Relaxed structures from a DFT study of these cases:
- MoCl5 adsorbed on a full inhibitor layer of (dimethylamino)dimethyl(octyl)silane (bound by SiMe2(nOct)(NMe2) → SiC12H28N* + ½ H2; 2.6 per nm²) on bare Mo(110)
- the reaction MoCl5 → MoCl4* + Cl* at a full inhibitor layer of (dimethylamino)dimethyl(octyl)silane (bound by SiMe2(nOct)(NMe2) → SiC12H28N* + ½ H2; 2.6 per nm²) on bare Mo(110)
- the reaction [C12H28NSi]* + MoCl5 → Cl* + [C12H28NSi]MoCl4* at a full inhibitor layer of (dimethylamino)dimethyl(octyl)silane (bound by SiMe2(nOct)(NMe2) → SiC12H28N* + ½ H2; 2.6 per nm²) on bare Mo(110)
- MoCl5 adsorbed on a full inhibitor layer of (dimethylamino)dimethyl(octyl)silane (bound by SiMe2(nOct)(NMe2) → SiC12H28N* + ½ H2; 2.6 per nm²), less one molecule per cell, on bare Mo(110)

They can include metastable forms and reference structures, such as a clean host or a free molecule. Learned potentials proposed many of the starting structures, and made any amorphous part.

A slab (C48Cl5H112Mo89N4Si4, net moment 2 μB), relaxed in r2SCAN+rVV10 with the first 44 atoms held:
262
Lattice="12.9631 0 0 -6.1003 11.8623 0 0 0 32.5" pbc="T T F"
Mo 6.482 0 6
Mo 9.15 0.539 6
Mo 11.819 1.078 6
Mo 1.525 1.618 6
Mo 4.194 2.157 6
Mo 6.863 2.696 6
Mo 9.532 3.235 6
Mo -0.762 3.774 6
Mo 1.906 4.314 6
Mo 4.575 4.853 6
Mo 7.244 5.392 6
Mo -3.05 5.931 6
Mo -0.381 6.47 6
Mo 2.288 7.01 6
Mo 4.957 7.549 6
Mo 7.625 8.088 6
Mo -2.669 8.627 6
Mo 0 9.166 6
Mo 2.669 9.706 6
Mo 5.338 10.245 6
Mo -4.957 10.784 6
Mo -2.288 11.323 6
Mo 0 0 8.223
Mo 2.669 0.539 8.223
Mo 5.338 1.078 8.223
Mo 8.007 1.618 8.223
Mo 10.676 2.157 8.223
Mo 0.381 2.696 8.223
Mo 3.05 3.235 8.223
Mo 5.719 3.774 8.223
Mo 8.388 4.314 8.223
Mo -1.906 4.853 8.223
Mo 0.763 5.392 8.223
Mo 3.431 5.931 8.223
Mo 6.1 6.47 8.223
Mo 8.769 7.01 8.223
Mo -1.525 7.549 8.223
Mo 1.144 8.088 8.223
Mo 3.813 8.627 8.223
Mo 6.482 9.166 8.223
Mo -3.813 9.706 8.223
Mo -1.144 10.245 8.223
Mo 1.525 10.784 8.223
Mo 4.194 11.323 8.223
Mo 4.167 2.173 10.428
Mo 9.518 3.247 10.434
Mo 4.595 4.834 10.437
Mo 7.599 8.108 10.428
Mo -0.014 9.177 10.43
Mo 2.687 9.697 10.446
Mo -4.934 10.765 10.437
Mo 9.146 0.532 10.468
Mo 11.811 1.06 10.467
Mo 1.513 1.592 10.47
Mo 6.882 2.696 10.475
Mo -0.745 3.767 10.457
Mo 1.902 4.322 10.488
Mo 7.246 5.407 10.466
Mo 9.891 5.925 10.459
Mo -0.389 6.46 10.465
Mo 2.276 6.984 10.463
Mo 4.949 7.528 10.461
Mo -2.651 8.626 10.47
Mo 5.341 10.264 10.484
Mo -2.287 11.338 10.465
Mo 0.36 11.857 10.457
Mo 1.115 8.035 12.548
Mo 2.684 0.541 12.574
Mo 5.386 1.049 12.599
Mo 8.029 1.642 12.627
Mo 10.654 2.101 12.56
Mo 0.394 2.701 12.622
Mo 3.078 3.243 12.563
Mo 5.705 3.795 12.573
Mo -1.931 4.867 12.568
Mo 3.4 5.987 12.637
Mo 6.119 6.472 12.563
Mo 8.816 6.988 12.598
Mo -1.503 7.571 12.618
Mo 3.827 8.64 12.586
Mo 6.507 9.185 12.567
Mo -3.829 9.731 12.577
Mo 1.501 10.796 12.563
Mo -0.028 0.059 12.662
Mo 8.34 4.267 12.74
Mo -1.196 10.192 12.731
Mo 0.767 5.267 12.793
Mo 4.188 11.211 12.763
C 6.844 0.476 14.315
C -2.701 6.45 14.32
C 2.673 7.505 14.293
C 12.191 1.494 14.365
H 1.628 7.973 14.438
H 11.125 1.932 14.457
H -2.143 5.464 14.498
H 1.313 11.354 14.494
H 3.311 8.326 14.697
H 7.542 1.203 14.797
H -0.176 2.353 14.752
H -1.996 7.175 14.788
H 2.878 3.69 15.084
N 8.39 4.45 15.125
H 6.76 7.219 15.103
H 4.991 8.849 15.052
H 6.495 9.774 15.059
N -1.186 10.337 15.111
H -3.241 10.821 15.129
H 3.265 1.198 15.216
H 6.675 3.221 15.24
H 6.353 4.961 15.227
N 1.303 5.105 15.238
H 1.284 2.979 15.306
H -2.884 9.098 15.305
N 4.76 10.949 15.335
H 9.019 2.455 15.377
H 4.47 5.01 15.447
H -0.558 8.335 15.368
H 10.307 3.635 15.531
C 5.502 9.691 15.523
Si 5.52 0.114 15.601
H 4.52 2.341 15.636
C 1.92 3.811 15.6
C 7.022 4.194 15.608
H -0.634 4.394 15.645
Si 8.964 6.098 15.636
H 0.721 9.52 15.552
C -2.561 10.104 15.593
H 2.902 10.022 15.693
C 9.26 3.447 15.765
H -0.451 6.146 15.814
Si 2.495 6.374 15.77
H 7.923 8.296 15.845
C -0.33 9.327 15.764
Si 11.924 0.448 15.909
C 4.141 1.34 15.857
C 7.538 7.274 15.87
C 0.032 5.188 15.996
H 2.922 11.76 15.991
C 3.5 10.844 16.093
H -4.885 11.258 16.083
H 4.819 6.514 16.23
C 4.137 5.654 16.263
H 5.643 9.447 16.585
H 2.087 3.738 16.683
H 6.977 4.18 16.704
H -2.629 10.184 16.686
H -0.484 9.332 16.846
C -5.61 11.671 16.787
H 3.824 1.316 16.903
H 9.129 3.46 16.85
H 7.091 7.105 16.856
H 9.945 1.507 17.097
H 1.598 1.645 17.109
H 7.502 1.766 17.059
H 0.186 5.062 17.073
H 0.793 7.62 17.149
H 3.673 10.657 17.163
C 11.008 1.358 17.265
C 1.813 7.26 17.262
H 1.062 11.117 17.291
C 0.23 11.828 17.297
C 9.7 5.985 17.363
H 7.026 10.83 17.415
H 11.462 2.331 17.478
H 4.448 3.884 17.472
H -2.451 5.258 17.459
H -1.821 7.584 17.486
H 2.449 8.116 17.511
C 4.23 4.945 17.633
C 1.145 0.849 17.706
H -3.475 8.143 17.677
C 6.822 1.325 17.799
H 5.976 2.021 17.874
C -2.786 7.329 17.941
H 8.89 5.601 18.005
H -0.502 11.422 18.009
H 6.282 5.424 18.125
H 1.811 6.599 18.134
H 4.962 7.609 18.053
H -3.113 11.629 18.08
H 11.105 0.774 18.188
H 3.273 4.963 18.162
H 0.392 1.346 18.325
C 2.192 0.267 18.648
C 5.284 5.529 18.57
H -0.303 8.949 18.754
H 8.578 3.163 18.895
H 3.282 2.107 18.96
C 5.075 6.986 18.952
H 8.43 0.664 19.082
C 7.533 1.293 19.146
H 7.159 7.46 19.187
H -4.374 11.348 19.259
Cl -0.213 4.367 19.399
H 5.839 9.605 19.404
H 1.86 10.073 19.385
H 5.301 4.932 19.488
H 4.139 7.088 19.513
C -2.645 7.284 19.461
C 2.79 1.328 19.561
C 7.893 2.695 19.616
H 6.978 3.303 19.602
H -2.074 6.392 19.736
H -2.463 9.43 19.743
C 6.234 7.519 19.779
H -0.041 7.578 19.813
C -0.468 8.588 19.777
H 6.879 0.817 19.886
H -3.644 7.16 19.894
H 4.609 0.289 20.065
H 1.972 1.837 20.081
C -1.966 8.506 20.073
H 2.227 8.637 20.327
C 6.039 8.944 20.264
H -4.84 9.44 20.405
C 1.773 9.634 20.389
C 3.77 0.775 20.583
H 6.392 6.864 20.644
C 0.296 9.489 20.738
H 6.786 11.579 20.715
H 9.178 4.819 20.805
Cl 2.683 5.07 20.776
H -0.168 10.483 20.764
H 5.142 8.99 20.892
H 9.514 2.345 21.006
H 4.835 2.61 20.96
C 8.508 2.783 21.006
C 7.231 9.481 21.043
H 3.564 10.671 21.084
H -2.103 8.466 21.159
H -2.823 11.845 21.161
H 7.549 4.646 21.44
C 2.533 10.488 21.395
C 4.295 1.842 21.533
C 8.563 4.225 21.494
C 7.009 10.899 21.542
H 2.053 11.461 21.527
H 7.908 2.19 21.706
Mo 0.691 4.453 21.709
H 0.201 9.086 21.753
H 7.438 8.814 21.887
Cl -0.1 2.342 21.958
H 3.447 2.361 21.994
H -5.083 11.295 22.065
H 6.068 0.808 22.195
H 6.164 10.945 22.233
Cl -0.72 6.117 22.264
H 2.561 10.002 22.373
C 5.196 1.307 22.636
H 9.412 6.531 22.716
H 10.145 4.101 22.944
C 9.092 4.397 22.91
H 6.174 3.199 23.043
H 4.659 0.533 23.196
C 8.932 5.829 23.403
H 7.874 6.098 23.47
C 5.645 2.41 23.585
H 8.559 3.715 23.582
Cl 1.675 4.408 23.821
H 4.783 2.872 24.072
H 6.312 2.032 24.361
H 9.378 5.972 24.388

A slab (C48Cl5H112Mo89N4Si4, net moment 2 μB), relaxed in r2SCAN+rVV10 with the first 44 atoms held:
262
Lattice="12.9631 0 0 -6.1003 11.8623 0 0 0 32.5" pbc="T T F"
Mo 6.482 0 6
Mo 9.15 0.539 6
Mo 11.819 1.078 6
Mo 1.525 1.618 6
Mo 4.194 2.157 6
Mo 6.863 2.696 6
Mo 9.532 3.235 6
Mo -0.762 3.774 6
Mo 1.906 4.314 6
Mo 4.575 4.853 6
Mo 7.244 5.392 6
Mo -3.05 5.931 6
Mo -0.381 6.47 6
Mo 2.288 7.01 6
Mo 4.957 7.549 6
Mo 7.625 8.088 6
Mo -2.669 8.627 6
Mo 0 9.166 6
Mo 2.669 9.706 6
Mo 5.338 10.245 6
Mo -4.957 10.784 6
Mo -2.288 11.323 6
Mo 0 0 8.223
Mo 2.669 0.539 8.223
Mo 5.338 1.078 8.223
Mo 8.007 1.618 8.223
Mo 10.676 2.157 8.223
Mo 0.381 2.696 8.223
Mo 3.05 3.235 8.223
Mo 5.719 3.774 8.223
Mo 8.388 4.314 8.223
Mo -1.906 4.853 8.223
Mo 0.763 5.392 8.223
Mo 3.431 5.931 8.223
Mo 6.1 6.47 8.223
Mo 8.769 7.01 8.223
Mo -1.525 7.549 8.223
Mo 1.144 8.088 8.223
Mo 3.813 8.627 8.223
Mo 6.482 9.166 8.223
Mo -3.813 9.706 8.223
Mo -1.144 10.245 8.223
Mo 1.525 10.784 8.223
Mo 4.194 11.323 8.223
Mo 4.17 2.173 10.424
Mo 9.523 3.247 10.436
Mo 4.594 4.834 10.435
Mo 7.596 8.109 10.42
Mo -0.015 9.176 10.43
Mo 2.686 9.696 10.448
Mo -4.935 10.766 10.434
Mo 9.148 0.533 10.469
Mo 11.809 1.061 10.469
Mo 1.516 1.595 10.469
Mo 6.884 2.698 10.471
Mo -0.743 3.77 10.464
Mo 1.905 4.323 10.488
Mo 7.245 5.406 10.462
Mo 9.892 5.926 10.456
Mo -0.388 6.459 10.472
Mo 2.274 6.982 10.467
Mo 4.947 7.527 10.461
Mo -2.651 8.628 10.468
Mo 5.338 10.264 10.483
Mo -2.286 11.338 10.463
Mo 0.362 11.856 10.456
Mo 2.682 0.545 12.57
Mo 5.392 1.056 12.592
Mo 8.038 1.643 12.62
Mo 10.664 2.1 12.569
Mo 0.421 2.71 12.624
Mo 3.081 3.241 12.562
Mo 5.704 3.795 12.571
Mo -1.933 4.871 12.577
Mo 3.39 5.972 12.643
Mo 6.115 6.473 12.559
Mo 8.802 6.993 12.586
Mo -1.512 7.581 12.619
Mo 1.111 8.034 12.552
Mo 3.827 8.635 12.587
Mo 6.503 9.185 12.563
Mo -3.834 9.735 12.569
Mo 1.501 10.791 12.562
Mo 12.928 0.047 12.652
Mo 8.345 4.269 12.733
Mo -1.205 10.201 12.732
Mo 0.754 5.266 12.832
Mo 4.187 11.212 12.773
C 6.864 0.48 14.301
C -0.728 1.483 14.346
C -2.76 6.478 14.311
C 2.688 7.476 14.291
H 1.635 7.929 14.447
H 11.249 2.07 14.459
H -2.189 5.503 14.498
H 1.318 11.351 14.49
H 0.011 2.244 14.701
H 3.317 8.311 14.685
H 7.576 1.203 14.771
H -2.078 7.223 14.779
H 6.459 9.767 15.033
H 3.325 1.296 15.126
N 8.361 4.449 15.108
H 6.304 4.901 15.138
H 6.691 7.219 15.066
H 4.952 8.846 15.098
N -1.208 10.4 15.116
H 6.682 3.175 15.227
H -3.247 10.953 15.187
N 1.174 5.227 15.338
H -2.949 9.213 15.287
N 4.733 10.955 15.317
H 9.026 2.466 15.369
H 2.341 3.442 15.37
H -0.623 8.397 15.371
H 4.287 4.727 15.484
H 0.684 9.549 15.543
C 5.478 9.7 15.526
Si 5.534 0.167 15.588
H 4.559 2.421 15.638
H 10.285 3.671 15.553
C 6.988 4.171 15.565
Si 8.901 6.108 15.619
C -2.585 10.196 15.608
H -0.417 6.579 15.655
H 2.884 10.022 15.705
C 4.173 1.413 15.807
C 9.237 3.462 15.766
H -0.843 4.864 15.766
Si 2.514 6.361 15.788
C 7.455 7.257 15.849
C -0.368 9.378 15.767
Si 11.906 0.452 15.887
H 0.649 3.264 15.882
C 1.524 3.909 15.92
H 7.832 8.283 15.862
C -0.086 5.611 16.013
H 2.896 11.766 15.977
H 4.866 6.229 16.13
C 3.479 10.855 16.087
H -4.985 11.088 16.162
C 4.081 5.472 16.259
H 5.649 9.492 16.591
H 6.911 4.196 16.66
H -2.631 10.235 16.704
H 3.814 1.349 16.837
H 1.769 1.505 16.845
H 9.087 3.468 16.849
H 6.992 7.058 16.822
C -5.657 11.664 16.801
H -0.516 9.384 16.852
H 1.78 3.991 16.983
H 9.921 1.49 17.086
H 7.575 1.762 17.109
H 0.017 5.628 17.101
H 1.052 7.905 17.133
C 10.992 1.38 17.231
H 3.664 10.685 17.158
C 6.311 0.018 17.298
C 1.988 7.367 17.271
H 1.018 11.141 17.319
H 11.418 2.372 17.411
H -2.53 5.274 17.45
C 9.616 5.995 17.352
H -1.934 7.617 17.52
H 2.764 8.1 17.508
H 6.912 10.956 17.545
C 1.205 0.9 17.558
H 4.329 3.783 17.588
C 4.151 4.86 17.678
C 6.838 1.359 17.815
H 6.024 2.095 17.846
H -3.596 8.136 17.759
H 8.801 5.588 17.974
C -2.888 7.324 17.975
H 4.951 7.519 17.987
H -0.554 11.505 17.995
H 0.513 1.587 18.054
H 11.133 0.831 18.169
H 3.194 4.943 18.2
H 6.215 5.306 18.159
H 1.863 6.738 18.158
H -3.28 11.46 18.2
C 2.132 0.338 18.631
C 5.218 5.457 18.592
H 3.678 1.863 18.749
H -0.383 8.799 18.816
C 5.045 6.934 18.913
H 8.658 3.089 19.082
Cl -0.421 4.238 19.14
H 7.135 7.394 19.137
H 8.338 0.61 19.174
C 7.472 1.284 19.198
H 5.756 9.532 19.267
H -4.584 11.649 19.349
C 2.92 1.395 19.392
H 1.762 9.981 19.403
H 5.213 4.896 19.534
H 4.108 7.081 19.463
C -2.724 7.191 19.489
H 2.24 2.206 19.674
C 7.882 2.652 19.726
H 7.014 3.322 19.659
H -2.171 6.272 19.698
C 6.21 7.482 19.725
C -0.523 8.438 19.844
H 6.752 0.83 19.892
H 9.244 7.057 19.929
H -0.09 7.429 19.873
H -2.502 9.307 19.932
H -4.872 9.504 20.119
C -2.012 8.353 20.173
C 6.021 8.931 20.151
H 2.193 8.551 20.324
H 4.311 0.055 20.351
C 1.712 9.534 20.405
C 3.592 0.836 20.639
H 6.356 6.85 20.608
Cl 2.346 5.072 20.709
H 5.162 8.996 20.828
C 0.25 9.346 20.791
C 7.25 9.538 20.823
H -0.236 10.33 20.84
H 5.048 2.415 20.883
H 7.06 10.597 21.026
H 3.49 10.613 21.07
H 9.357 2.148 21.221
C 8.376 2.635 21.167
H 9.132 4.656 21.187
H 2.832 0.337 21.252
Cl -0.109 1.801 21.262
H -2.12 8.228 21.256
Mo 0.453 4.015 21.438
C 2.47 10.403 21.4
C 4.28 1.9 21.48
H 1.968 11.362 21.544
H 7.459 4.498 21.705
H 7.692 2.024 21.77
H 3.547 2.665 21.752
C 8.451 4.029 21.777
H 0.192 8.933 21.805
H 7.957 7.809 21.949
C 7.649 8.843 22.118
Cl -1.079 5.478 22.191
H 2.529 9.915 22.376
H 5.737 0.685 22.51
H -4.479 9.357 22.597
C 4.906 1.357 22.758
H 6.817 8.829 22.826
H 6.078 3.137 23.16
C 8.896 4.027 23.234
H 4.164 0.744 23.282
H 9.93 3.673 23.296
H 9.351 6.146 23.329
Cl 1.386 3.669 23.544
C 5.378 2.475 23.676
H 8.292 3.305 23.794
C 8.774 5.4 23.88
H 7.732 5.731 23.893
H 4.531 3.083 24
H 5.878 2.088 24.565
H 9.136 5.395 24.909

A slab (C48H112Mo88N4Si4), relaxed in r2SCAN+rVV10 with the first 44 atoms held:
256
Lattice="12.9631 0 0 -6.1003 11.8623 0 0 0 32.5" pbc="T T F"
Mo 6.482 0 6
Mo 9.15 0.539 6
Mo 11.819 1.078 6
Mo 1.525 1.618 6
Mo 4.194 2.157 6
Mo 6.863 2.696 6
Mo 9.532 3.235 6
Mo -0.762 3.774 6
Mo 1.906 4.314 6
Mo 4.575 4.853 6
Mo 7.244 5.392 6
Mo -3.05 5.931 6
Mo -0.381 6.47 6
Mo 2.288 7.01 6
Mo 4.957 7.549 6
Mo 7.625 8.088 6
Mo -2.669 8.627 6
Mo 0 9.166 6
Mo 2.669 9.706 6
Mo 5.338 10.245 6
Mo -4.957 10.784 6
Mo -2.288 11.323 6
Mo 0 0 8.223
Mo 2.669 0.539 8.223
Mo 5.338 1.078 8.223
Mo 8.007 1.618 8.223
Mo 10.676 2.157 8.223
Mo 0.381 2.696 8.223
Mo 3.05 3.235 8.223
Mo 5.719 3.774 8.223
Mo 8.388 4.314 8.223
Mo -1.906 4.853 8.223
Mo 0.763 5.392 8.223
Mo 3.431 5.931 8.223
Mo 6.1 6.47 8.223
Mo 8.769 7.01 8.223
Mo -1.525 7.549 8.223
Mo 1.144 8.088 8.223
Mo 3.813 8.627 8.223
Mo 6.482 9.166 8.223
Mo -3.813 9.706 8.223
Mo -1.144 10.245 8.223
Mo 1.525 10.784 8.223
Mo 4.194 11.323 8.223
Mo 4.166 2.176 10.43
Mo 9.519 3.248 10.439
Mo 4.595 4.835 10.435
Mo 7.599 8.108 10.431
Mo -0.016 9.179 10.433
Mo 2.683 9.694 10.444
Mo -4.935 10.767 10.436
Mo 9.15 0.531 10.47
Mo 11.811 1.064 10.464
Mo 1.515 1.595 10.471
Mo 6.883 2.696 10.472
Mo -0.748 3.762 10.453
Mo 1.903 4.324 10.485
Mo 7.247 5.406 10.468
Mo 9.893 5.926 10.457
Mo -0.385 6.459 10.47
Mo 2.278 6.992 10.458
Mo 4.95 7.528 10.464
Mo -2.65 8.625 10.47
Mo 5.34 10.261 10.483
Mo -2.287 11.338 10.466
Mo 0.362 11.859 10.455
Mo 2.683 0.544 12.577
Mo 5.386 1.055 12.601
Mo 8.026 1.649 12.626
Mo 10.659 2.103 12.569
Mo 0.4 2.703 12.619
Mo 3.075 3.245 12.569
Mo 5.7 3.8 12.571
Mo -1.933 4.865 12.573
Mo 3.4 5.989 12.646
Mo 6.116 6.475 12.571
Mo 8.817 6.989 12.608
Mo -1.506 7.577 12.622
Mo 1.119 8.037 12.554
Mo 3.831 8.64 12.595
Mo 6.507 9.177 12.571
Mo -3.831 9.73 12.574
Mo 1.498 10.797 12.564
Mo -0.026 0.055 12.666
Mo 8.333 4.271 12.743
Mo 0.752 5.288 12.736
Mo -1.2 10.2 12.733
Mo 4.184 11.224 12.72
C 6.861 0.491 14.325
C -2.673 6.441 14.338
C 2.683 7.485 14.326
C -0.738 1.492 14.387
H 1.632 7.949 14.447
H 11.174 1.962 14.473
H -2.099 5.453 14.503
H 1.337 11.368 14.495
H -0.102 2.345 14.737
H 3.325 8.334 14.678
H 7.567 1.226 14.783
H -1.957 7.174 14.781
H 2.971 3.77 15.066
H 5.013 8.862 15.145
N -1.179 10.374 15.14
N 8.374 4.469 15.16
H 6.35 5.011 15.231
H 6.833 7.306 15.239
H 6.525 9.763 15.154
H -3.22 10.887 15.196
H 3.315 1.287 15.276
H 1.421 2.986 15.339
H 6.646 3.275 15.341
H -2.893 9.159 15.316
H 8.96 2.459 15.379
N 1.376 5.099 15.431
H -0.56 8.37 15.37
H 10.272 3.606 15.517
H 0.729 9.543 15.518
N 4.811 10.951 15.461
Si 5.543 0.147 15.598
Si 8.999 6.096 15.638
C 5.538 9.691 15.628
C -2.547 10.149 15.635
H 4.587 2.389 15.74
C 2.049 3.818 15.656
C 7.007 4.259 15.661
H 4.504 5.077 15.697
H 2.944 10.039 15.743
C 9.226 3.442 15.773
H -0.529 4.296 15.774
Si 2.509 6.428 15.846
C -0.316 9.359 15.764
Si 11.962 0.464 15.928
C 4.191 1.387 15.923
H -0.416 6.035 16.041
C 7.625 7.306 15.991
H 8.042 8.317 16.001
H 2.959 11.773 16.043
C 0.11 5.091 16.171
C 3.533 10.857 16.169
H -4.857 11.256 16.2
H 4.839 6.62 16.395
C 4.148 5.77 16.459
H 2.308 3.668 16.715
H 5.684 9.431 16.689
H -2.597 10.198 16.733
H 6.963 4.307 16.76
H 9.114 3.447 16.862
H -0.438 9.366 16.851
C -5.587 11.713 16.87
H 3.884 1.323 16.971
H 7.2 7.106 16.98
H 9.974 1.535 17.078
H 1.658 1.663 17.109
H 7.463 1.801 17.114
H -1.994 7.721 17.147
H 0.257 4.914 17.249
H 0.717 7.644 17.151
H 3.662 10.664 17.247
C 11.035 1.408 17.272
H -2.325 5.189 17.31
C 9.814 5.91 17.346
C 1.764 7.385 17.287
H 1.077 11.107 17.272
C 0.248 11.822 17.309
H 11.465 2.399 17.441
H 2.321 8.312 17.456
H 7.015 10.905 17.523
C 1.175 0.919 17.745
H 4.487 4.075 17.765
C 6.865 1.284 17.873
C 4.212 5.131 17.865
C -2.621 7.235 17.903
H 9.077 5.487 18.045
H -0.486 11.39 18.005
H 6.025 1.957 18.093
H -3.451 7.929 18.087
H 11.123 0.85 18.211
H 1.831 6.798 18.208
H 4.753 7.82 18.18
H -3.113 11.697 18.21
H 0.416 1.466 18.315
H 3.229 5.127 18.353
H 6.211 5.751 18.374
C 2.201 0.385 18.739
H 8.78 2.958 18.788
C 5.206 5.807 18.81
H -0.686 8.88 18.78
H 8.558 0.445 18.888
H 3.261 2.249 18.882
H -0.985 6.363 18.98
C 7.726 1.123 19.121
C 4.877 7.263 19.117
C -1.79 7.085 19.174
H 5.576 9.951 19.246
H -4.379 11.52 19.405
H 6.912 7.867 19.46
C 2.824 1.505 19.562
C 8.288 2.445 19.623
H 3.907 7.318 19.628
C -1.172 8.399 19.637
H 5.251 5.245 19.751
H 7.146 0.628 19.908
H 7.467 3.104 19.936
H 4.653 0.459 20.012
H -2.402 6.648 19.972
C 5.937 7.955 19.961
H -1.959 9.091 19.963
H 2.032 2.034 20.108
H 1.044 9.921 20.103
H 10.493 3.984 20.156
C 5.636 9.427 20.21
H 12.492 0.25 20.292
H 0.596 7.475 20.423
C 3.894 1.048 20.544
H 10.048 1.552 20.462
H 5.057 2.851 20.499
C -0.129 8.238 20.736
H 4.644 9.527 20.669
H 7.668 9.957 20.657
C 9.301 2.302 20.751
H 6.042 7.434 20.921
C 0.618 9.53 21.037
C 10.015 3.608 21.07
C 6.673 10.114 21.09
H 3.449 0.371 21.285
C 4.57 2.216 21.252
C 6.411 11.604 21.261
H 9.279 4.371 21.359
H -0.088 10.293 21.39
H 2.871 11.101 21.436
H -0.648 5.131 21.536
H -0.599 7.856 21.65
H 8.811 1.914 21.652
H 3.805 2.845 21.726
H 2.448 8.615 21.683
H 5.445 11.78 21.742
H 6.35 1.162 21.825
H 0.317 0.223 21.87
H -1.18 2.699 21.876
C 1.736 9.361 22.058
H 6.691 9.627 22.072
C 11.065 3.475 22.165
H 6.791 3.609 22.214
C 5.597 1.802 22.297
C -1.163 4.781 22.434
C 2.466 10.664 22.353
H -1.86 5.567 22.736
H 1.788 11.4 22.793
C 6.28 2.991 22.957
H 1.324 8.947 22.985
H 3.295 10.518 23.048
H 5.109 1.183 23.058
H 10.586 3.119 23.084
H -0.419 4.673 23.226
H 5.553 3.626 23.47
H 7.023 2.675 23.692
